DFT results

When monoclinic Ta2O5(110) with a tetragonal BaO2(001) overlayer is calculated with r2SCAN+rVV10 with HSE06 band edges, the valence offset (film less substrate) is 0.44 eV and the conduction offset (film less substrate) is -0.39 eV. When cubic Ge(100) with a cubic KZnF3(100) overlayer is calculated with r2SCAN+rVV10 with HSE06 band edges, the valence offset (film less substrate) is -4.12 eV and the conduction offset (film less substrate) is 1.59 eV. When hexagonal MoS2(0001) with a cubic Rb2Se(111) overlayer is calculated with r2SCAN+rVV10 with HSE06 band edges, the valence offset (film less substrate) is 0.88 eV and the conduction offset (film less substrate) is 2.06 eV. We ran r2SCAN+rVV10 with HSE06 band edges on I-42m Cu2CdSiTe4(001) on P-3m1 HfS2(0001) and found that its valence offset (film less substrate) is 1.46 eV and its conduction offset (film less substrate) is 0.75 eV. When monoclinic Ta2O5(100) with a monoclinic HfZrO4(10-2) [ferroelectric hafnia (210)] overlayer is calculated with r2SCAN+rVV10 with HSE06 band edges, the valence offset (film less substrate) is 0.68 eV and the conduction offset (film less substrate) is 1.71 eV. We ran r2SCAN+rVV10 with HSE06 band edges on P42/mnm GeO2(100) on P-1 Mg2V2O7(001) and found that its valence offset (film less substrate) is 0.06 eV and its conduction offset (film less substrate) is -0.41 eV. We ran r2SCAN+rVV10 with HSE06 band edges on tetragonal AgInS2(110) with a B3 BeTe(110) overlayer, coincidence cell 2 (remark: this method missed its lab check) and found that its valence offset (film less substrate) is 0.30 eV and its conduction offset (film less substrate) is 1.23 eV. When orthorhombic SrCO3(101) with an orthorhombic GeAsSe(001) overlayer is calculated with r2SCAN+rVV10 with HSE06 band edges, the valence offset (film less substrate) is 0.91 eV and the conduction offset (film less substrate) is -3.21 eV. When cubic GeTe(100) with a monoclinic HgCdO2(100) overlayer is calculated with r2SCAN+rVV10 with HSE06 band edges, the valence offset (film less substrate) is -2.12 eV and the conduction offset (film less substrate) is -0.56 eV. When monoclinic La2SiO5(100) with a cubic HfO2(110) overlayer is calculated with r2SCAN+rVV10 with HSE06 band edges, the valence offset (film less substrate) is 0.15 eV and the conduction offset (film less substrate) is -0.66 eV. When hexagonal WSe2(0001) with a zinc-blende BN(110) overlayer is calculated with r2SCAN+rVV10 with HSE06 band edges, the valence offset (film less substrate) is -2.93 eV and the conduction offset (film less substrate) is 1.45 eV. When trigonal HfSe2(0001) with an orthorhombic Y3TaO7(110) overlayer is calculated with r2SCAN+rVV10 with HSE06 band edges, the valence offset (film less substrate) is -2.60 eV and the conduction offset (film less substrate) is 1.47 eV. We ran r2SCAN+rVV10 with HSE06 band edges on monoclinic Pb2O3(10-1) with a cubic CaS(100) overlayer and found that its valence offset (film less substrate) is 0.59 eV and its conduction offset (film less substrate) is 2.00 eV. When cubic CdS(100) with a cubic PbS(100) overlayer is calculated with r2SCAN+rVV10 with HSE06 band edges, the valence offset (film less substrate) is 1.49 eV. We ran HSE06 on chalcopyrite AgAlTe2(110) with a tetragonal CdZnTe2(100) [zincblende (110)] overlayer, coincidence cell 4 (remark: this method missed its lab check) and found that its valence offset (film less substrate) is 0.08 eV and its conduction offset (film less substrate) is -0.35 eV. We ran r2SCAN+rVV10 with dielectric-dependent hybrid r2SCAN band edges on tetragonal CdZnTe2(001) [zincblende (100)] with a cubic InAs(100) overlayer, coincidence cell 4 (remark: not checked against measurements) and found that its valence offset (film less substrate) is 0.02 eV and its conduction offset (film less substrate) is -1.50 eV.